First-principles data

- Mg2SeI2 in R-3m, atomically thin sheet, 2 layers: rev-vdW-DF2 electron affinity 3.72 eV
- YSc4AlN6 in C2/m, (100) surface, 9.5 Å film: HISS electron affinity 1.89 eV
- B4P3As in P3m1, (11-20)-oriented surface, 8.1 Å film: optPBE-vdW electron affinity 4.67 eV
- AgMgRbTe2, (100) thin film, about 9 Å thick, with S for the outermost Te: N12-SX electron affinity 2.16 eV
- MgPbSnSe3 in P3m1, (11-20) surface, 4.1 Å film: mTASK electron affinity 1.90 eV
- HgCs4P2 in R-3m, (11-20)-oriented surface, 6.1 Å film: DFT-PBEsol electron affinity 1.13 eV
- HPbOI in Pnma, (010) surface, 6.3 Å film: DFT-PBEsol electron affinity 2.64 eV
- Ba2TiS3Se in Immm, (010) surface, 9.8 Å film: DFT-HSE06 electron affinity 3.57 eV
- alpha-gallium trifluoride, (10-10)-oriented surface, 4.3 Å film: DFT-r2SCAN (remark: doubtful: the cells may differ in a second way, such as a distortion that only some of them made, so their differences needn't come from the stated change) electron affinity 4.76 eV
- ZrVS4 in Pc, (010) surface, 6.0 Å film: DFT-HSE06 electron affinity 5.15 eV
- RbSrCl2Br in P4/mbm, (100) surface, 7.6 Å film: MVS electron affinity 1.21 eV
- MgBaAsH in P3m1, (11-20)-oriented surface, 9.0 Å film: TASK electron affinity 0.94 eV